Calculated properties

r²SCAN+rVV10//rev-vdW-DF2 gives the elementary step SiO* → O* + Si* on the Al-terminated (110) surface of γ-phase TiAl (remark: the same calculation in rev-vdW-DF2 missed its lab check; the saddle has no imaginary mode on a rigid slab; the slab's lower magnetic state isn't used) a transition-state energy relative to the adsorbed reactant of 0.06 eV and an energy of the activated complex relative to the reactant in the gas phase of -3.23 eV.
rev-vdW-DF2 gives cleavage of hydrogen from surface-bound HCHO, with HCO and H both staying adsorbed, on C54-TiSi2(111) terminated by silicon (remark: this method missed its lab check) a transition-state energy relative to the adsorbed reactant of 0.94 eV and an energy of the activated complex relative to the reactant in the gas phase of -0.60 eV.
optB88-vdW//rev-vdW-DF2 gives the elementary step Zn(C2H5)* → Zn* + C2H5* on the (0001) surface of cobalt (remark: the same calculation in rev-vdW-DF2 missed its lab check) a transition-state energy relative to the adsorbed reactant of 0.82 eV.
r²SCAN+rVV10//rev-vdW-DF2 predicts that the reaction RuO(Me-amd)* → Ru(Me-amd)* + O* on Ru(10-15) (Me-amd: N,N'-dimethylacetamidinate) (remark: the same calculation in rev-vdW-DF2 missed its lab check) has a transition-state energy relative to the adsorbed reactant of 0.56 eV.
r²SCAN+rVV10//rev-vdW-DF2 gives CF2C(O)CHC(CF2)O(a) → CF2C(O)CHC(CF)O(a) + F(a) on the Cu(111) facet (remark: the same calculation in rev-vdW-DF2 missed its lab check) a transition-state energy relative to the adsorbed reactant of 0.93 eV.
optB88-vdW//rev-vdW-DF2 predicts that loss of a C atom from CCHC* to the Ni(111) surface, leaving CHC* + C* (remark: the same calculation in rev-vdW-DF2 missed its lab check) has a transition-state energy relative to the adsorbed reactant of 1.28 eV.
optB88-vdW//rev-vdW-DF2 gives the reaction AlH(CH3)2Cl* → Al(CH3)2Cl* + H* on Al-terminated θ-CuAl2(001) (remark: the same calculation in rev-vdW-DF2 missed its lab check; an adsorbate has partly split) a transition-state energy relative to the adsorbed reactant of 0.46 eV.
optB88-vdW//rev-vdW-DF2 predicts that hfac ligand loss on Rh(111) (AlH2(hfac)* → AlH2* + hfac*) (hfac: hexafluoroacetylacetonate) (remark: the same calculation in rev-vdW-DF2 missed its lab check; only an estimate, as no saddle converged) has a transition-state energy relative to the adsorbed reactant of 1.04 eV and an energy of the activated complex relative to the reactant in the gas phase of -1.95 eV.
r²SCAN+rVV10//rev-vdW-DF2 gives the reaction Ni(CH2CHCH2)(CH2CCH2)* → Ni(CH2CHCH2)* + CH2CCH2* on Si-terminated NiSi2(111) (remark: the same calculation in rev-vdW-DF2 missed its lab check) a transition-state energy relative to the adsorbed reactant of 0.70 eV.
r²SCAN+rVV10//rev-vdW-DF2 gives SiI2CH3(a) → CH3(a) + SiI2(a) on the molybdenum (110) surface (remark: the same calculation in rev-vdW-DF2 missed its lab check; a reactant or product has no intact minimum; further bonds break past the saddle) a transition-state energy relative to the adsorbed reactant of 1.05 eV.
rev-vdW-DF2 predicts that the surface dissociation step Ti(NH)I3* + * → TiNI3* + H* on N/Ti-terminated TiN(100) (remark: this method missed its lab check) has a transition-state energy relative to the adsorbed reactant of 1.54 eV.
rev-vdW-DF2 predicts that the reaction Pt(CH3)2(CO)2* → Pt(CH3)2(CO)* + CO* on Si-terminated PtSi(011) (axes b < a < c) (remark: this method missed its lab check; it probably has a faster way to split) has a transition-state energy relative to the adsorbed reactant of 0.52 eV and an energy of the activated complex relative to the reactant in the gas phase of -0.83 eV.
RPBE//rev-vdW-DF2 gives CH3CH2OH(a) → CH3CHOH(a) + H(a) on the Ir(111) facet a transition-state energy relative to the adsorbed reactant of 0.69 eV and an energy of the activated complex relative to the reactant in the gas phase of 0.72 eV.
optB88-vdW//rev-vdW-DF2 gives the decomposition of the HF adsorbate to F and H adatoms on silicon-terminated NbSi2(10-12) (remark: the same calculation in rev-vdW-DF2 missed its lab check) a transition-state energy relative to the adsorbed reactant of 0.15 eV and an energy of the activated complex relative to the reactant in the gas phase of -0.08 eV.
RPBE//rev-vdW-DF2 gives the dissociation of adsorbed AlH(CH3)Cl into adsorbed AlHCl and CH3 on the Al-terminated Al3Ta(110) surface a transition-state energy relative to the adsorbed reactant of 0.80 eV and an energy of the activated complex relative to the reactant in the gas phase of -0.53 eV.
RPBE//rev-vdW-DF2 predicts that AlH2(CH3CH(CH3)O)(a) → AlH(CH3CH(CH3)O)(a) + H(a) on Al3Ti (110) with Al termination has a transition-state energy relative to the adsorbed reactant of 0.43 eV and an energy of the activated complex relative to the reactant in the gas phase of -1.15 eV.